Simulation summary

ωB97M-V//r2SCAN+rVV10 run on HfF4 bulk phase (C2/c), etch reaction HfF4(s) + 3 Hacnac(g) → HfF(acnac)3(g) + 3 HF(g) (acnac = 4-iminopent-2-en-2-olate) (remark: only r2SCAN+rVV10 has a lab check's verdict) finished: overall reaction energy per atom removed = 2.82 eV
rev-vdW-DF2//r2SCAN+rVV10 run on AlF3 bulk phase (R-3c), etch reaction AlF3(s) + 3 iPrOH(g) → Al(OiPr)3(g) + 3 HF(g) (remark: only r2SCAN+rVV10 has a lab check's verdict) finished: overall reaction energy per atom removed = 4.25 eV